First-principles data

SnCl<sub>2</sub> + H⁺ + 2e⁻ channel in the electron ionization of gas-phase SnHCl<sub>2</sub> by ωB97M-V//ωB97X-D3(BJ) (remark: not checked against measurements) → thermodynamic threshold (T = 0 K) 14.50 eV
WF<sub>2</sub>Cl<sub>2</sub> + F⁺ + 2e⁻ channel in the electron ionization of gas-phase WF<sub>3</sub>Cl<sub>2</sub> by B2GP-PLYP-D3(BJ)//ωB97X-D3(BJ) (remark: not checked against measurements) → thermodynamic threshold (T = 0 K) 22.21 eV
gas-phase dissociative electron attachment e⁻ + HiPr-fmd → CH3CHNCHNHCH(CH3)2 + CH3⁻, parent molecule: N,N'-diisopropylformamidine by ωB97M-V//ωB97X-D3(BJ) (remark: not checked against measurements) → thermodynamic threshold (T = 0 K) 3.21 eV
the gas-phase dissociative ionization e⁻ + Mg(SH) → Mg⁺ + SH + 2 e⁻ by ωB97M-V//ωB97X-D3(BJ) (remark: not checked against measurements) → thermodynamic threshold (T = 0 K) 9.52 eV
gas-phase electron-impact dissociative ionization e + PCl<sub>3</sub> → PCl<sub>2</sub>⁺ + Cl + 2e by PBE0-D3(BJ)//ωB97X-D3(BJ) (remark: not checked against measurements) → thermodynamic threshold (T = 0 K) 11.94 eV
gas-phase dissociative electron attachment e⁻ + Al(tBu)Cl2 → AlCl2 + tBu⁻ by PBE0-D3(BJ)//ωB97X-D3(BJ) (remark: not checked against measurements) → thermodynamic threshold (T = 0 K) 3.05 eV
the gas-phase ion-pair formation e⁻ + AsH2(iPr) → AsH2⁻ + iPr⁺ + e⁻ by PBE0-D3(BJ)//ωB97X-D3(BJ) (remark: not checked against measurements) → thermodynamic threshold (T = 0 K) 8.57 eV
ZrCl<sub>3</sub> + rearranged OAc⁺ + 2e⁻ channel in the electron ionization of gas-phase ZrCl<sub>3</sub>(OAc) by B2GP-PLYP-D3(BJ)//ωB97X-D3(BJ) (remark: not checked against measurements) → thermodynamic threshold (T = 0 K) 12.99 eV
gas-phase electron-impact dissociative ionization e + MoCl<sub>4</sub> → MoCl<sub>3</sub>⁺ + Cl + 2e by PBE0-D3(BJ)//ωB97X-D3(BJ) (remark: not checked against measurements) → thermodynamic threshold (T = 0 K) 12.40 eV
the gas-phase dissociative electron attachment e⁻ + MeNH2 → CH3 + NH2⁻, parent molecule: methylamine by CCSD(T)//ωB97X-D3(BJ) (remark: not checked against measurements) → thermodynamic threshold (T = 0 K) 2.80 eV
gas-phase dissociative ionization e⁻ + SbCl2(SMe) → SbCl(SMe) + Cl⁺ + 2 e⁻ by PBE0-D3(BJ)//ωB97X-D3(BJ) (remark: not checked against measurements) → thermodynamic threshold (T = 0 K) 16.35 eV
gas-phase dissociative electron attachment e⁻ + SiH2=NH → SiH2⁻ + NH, parent molecule: silanimine by B2GP-PLYP-D3(BJ)//ωB97X-D3(BJ) (remark: not checked against measurements) → thermodynamic threshold (T = 0 K) 3.65 eV
gas-phase dissociative electron attachment e⁻ + ScCl2(NEtMe) → ScCl2 + NEtMe⁻ by r2SCAN-D4//ωB97X-D3(BJ) (remark: not checked against measurements) → thermodynamic threshold (T = 0 K) 3.28 eV
the gas-phase dissociative ionization e⁻ + ZrCl3(OiPr) → ZrCl2(OiPr)⁺ + Cl + 2 e⁻ by B2GP-PLYP-D3(BJ)//ωB97X-D3(BJ) (remark: not checked against measurements) → thermodynamic threshold (T = 0 K) 11.99 eV
EI fragmentation Ni(CO)<sub>2</sub>(PF<sub>3</sub>) + e⁻ → [PF<sub>3</sub>]⁺ + Ni(CO)<sub>2</sub> + 2e⁻ (gas phase) by B2GP-PLYP-D3(BJ)//ωB97X-D3(BJ) (remark: not checked against measurements) → thermodynamic threshold (T = 0 K) 12.80 eV
NiPr<sub>2</sub> + H⁺ + 2e⁻ channel in the electron ionization of gas-phase HNiPr<sub>2</sub>, parent molecule: diisopropylamine by r2SCAN-D4//ωB97X-D3(BJ) → thermodynamic threshold (T = 0 K) 17.33 eV
gas-phase dissociative electron attachment e⁻ + SiCp → Si⁻ + Cp by B2GP-PLYP-D3(BJ)//ωB97X-D3(BJ) (remark: not checked against measurements) → thermodynamic threshold (T = 0 K) 1.80 eV
gas-phase ion-pair formation e⁻ + InEt2(hmds) → InEt2⁺ + hmds⁻ + e⁻, hmds: bis(trimethylsilyl)amido by ωB97M-V//ωB97X-D3(BJ) (remark: not checked against measurements) → thermodynamic threshold (T = 0 K) 6.78 eV
gas-phase dissociative ionization e⁻ + SnMe3(CF3) → SnMe2(CF3)⁺ + CH3 + 2 e⁻ by PBE0-D3(BJ)//ωB97X-D3(BJ) (remark: not checked against measurements) → thermodynamic threshold (T = 0 K) 10.01 eV
gas-phase dissociative electron attachment e⁻ + (CH2SiH2)2 → C2H7Si2⁻ (SMILES [CH]1[SiH2]C[SiH2]1) + H, parent molecule: 1,3-disilacyclobutane by r2SCAN-D4//ωB97X-D3(BJ) (remark: not checked against measurements) → thermodynamic threshold (T = 0 K) 2.32 eV
gas-phase dissociative electron attachment e⁻ + triaz → CH3CHNNNCH(CH3)2⁻ + CH3, parent molecule: the neutral radical of the 1,3-diisopropyltriazenido ligand by B2GP-PLYP-D3(BJ)//ωB97X-D3(BJ) (remark: not checked against measurements) → thermodynamic threshold (T = 0 K) 0.90 eV
gas-phase ion-pair formation e⁻ + AsH2(SMe) → AsH2⁺ + SMe⁻ + e⁻ by PBE0-D3(BJ)//ωB97X-D3(BJ) (remark: not checked against measurements) → thermodynamic threshold (T = 0 K) 10.24 eV
gas-phase dissociative electron attachment e⁻ + GeH2(NHMe2) → GeH2⁻ + HNMe2 by B2GP-PLYP-D3(BJ)//ωB97X-D3(BJ) (remark: not checked against measurements) → thermodynamic threshold (T = 0 K) 0.22 eV
the gas-phase dissociative electron attachment e⁻ + NCl2Br → NCl2⁻ (as loosely held pieces) + Br by B2GP-PLYP-D3(BJ)//ωB97X-D3(BJ) (remark: not checked against measurements) → thermodynamic threshold (T = 0 K) -1.15 eV